Simulation summary

SnIrV6 (No. 200) / DFT-r2SCAN / electronic density of states N(EF) with SO coupling 0.92 per eV per atom
HfPtCu4 (F-43m) / DFT-r2SCAN / electronic density of states N(EF) with SO coupling 0.28 per eV per atom / spin-orbit-corrected cohesive energy E_coh 4.88 eV atom⁻¹
La12Si5Bi (No. 71) / DFT-r2SCAN / electronic density of states N(EF) with SO coupling 0.68 per eV per atom
AgPoBr4 (No. 66) / r2SCAN+rVV10 / electronic density of states N(EF) with SO coupling 0.13 per eV per atom
Ir2Rh3Mg (No. 12) / DFT-r2SCAN / electronic density of states N(EF) with SO coupling 0.94 per eV per atom / spin-orbit-corrected cohesive energy E_coh 5.20 eV atom⁻¹
SrIr3Si7 (R-3c) / DFT-r2SCAN / electronic density of states N(EF) with SO coupling 0.24 per eV per atom
CaHfIr2Al (I-4m2) / DFT-r2SCAN / electronic density of states N(EF) with SO coupling 0.49 per eV per atom / spin-orbit-corrected cohesive energy E_coh 5.72 eV atom⁻¹
AuLa2As (No. 63) / r2SCAN+rVV10 / electronic density of states N(EF) with SO coupling 0.59 per eV per atom
GaIr5Zr2 (No. 55) / DFT-r2SCAN / electronic density of states N(EF) with SO coupling 0.50 per eV per atom
Mn2Au3Al (Cmmm) / DFT-r2SCAN / electronic density of states N(EF) with SO coupling 0.33 per eV per atom
Ta3UCs2O12 (No. 166) / DFT-r2SCAN / electronic density of states N(EF) with SO coupling 0.43 per eV per atom
InAu3Zr4 (No. 123) / DFT-r2SCAN / electronic density of states N(EF) with SO coupling 0.74 per eV per atom
Zn9Au6Ca2 (No. 191) / DFT-r2SCAN / electronic density of states N(EF) with SO coupling 0.38 per eV per atom
CoPt3Sb8 (R-3) / DFT-r2SCAN / electronic density of states N(EF) with SO coupling 0.33 per eV per atom
Pt3Pd2Nb (No. 11) / DFT-r2SCAN / electronic density of states N(EF) with SO coupling 0.56 per eV per atom
Zr2PTe (P63/mmc) / DFT-r2SCAN / electronic density of states N(EF) with SO coupling 0.38 per eV per atom
Pt2Ni5Mo2 (No. 12) / DFT-r2SCAN / electronic density of states N(EF) with SO coupling 1.01 per eV per atom
Rh2GeSb (No. 31) / DFT-r2SCAN / electronic density of states N(EF) with SO coupling 0.16 per eV per atom
Pt4Co (No. 166) / DFT-r2SCAN / electronic density of states N(EF) with SO coupling 1.16 per eV per atom / spin-orbit-corrected cohesive energy E_coh 5.09 eV atom⁻¹
Pt4Ca3Si2 (No. 12) / DFT-r2SCAN / electronic density of states N(EF) with SO coupling 0.46 per eV per atom / spin-orbit-corrected cohesive energy E_coh 5.00 eV atom⁻¹
Al2CuIr2CrTi2 (No. 115) / DFT-r2SCAN / electronic density of states N(EF) with SO coupling 0.23 per eV per atom / spin-orbit-corrected cohesive energy E_coh 5.32 eV atom⁻¹
Au12Pd5Ba2 (No. 166) / DFT-r2SCAN / electronic density of states N(EF) with SO coupling 0.29 per eV per atom
SrZrSb (P4/nmm) / r2SCAN+rVV10 / electronic density of states N(EF) with SO coupling 0.33 per eV per atom
Bi2CoTi6 (No. 189) / DFT-r2SCAN / electronic density of states N(EF) with SO coupling 0.54 per eV per atom
Sn2Sr6NSe (No. 225) / r2SCAN+rVV10 / electronic density of states N(EF) with SO coupling 0.54 per eV per atom
Pt4Fe3Ti2 (No. 12) / DFT-r2SCAN / electronic density of states N(EF) with SO coupling 0.59 per eV per atom / spin-orbit-corrected cohesive energy E_coh 5.46 eV atom⁻¹
CuMnSbS4 (Imma) / DFT-r2SCAN / electronic density of states N(EF) with SO coupling 0.39 per eV per atom
Ta2InS6 (No. 164) / DFT-r2SCAN / electronic density of states N(EF) with SO coupling 0.27 per eV per atom
Pd2Ni3CuTe8 (No. 160) / DFT-r2SCAN / electronic density of states N(EF) with SO coupling 0.56 per eV per atom
Pt9Ca2Ba (No. 166) / DFT-r2SCAN / electronic density of states N(EF) with SO coupling 0.48 per eV per atom
NiHfSb (No. 216) / DFT-r2SCAN / electronic density of states N(EF) with SO coupling 0.50 per eV per atom
GaMnSr2Te5 (No. 36) / r2SCAN+rVV10 / electronic density of states N(EF) with SO coupling 0.18 per eV per atom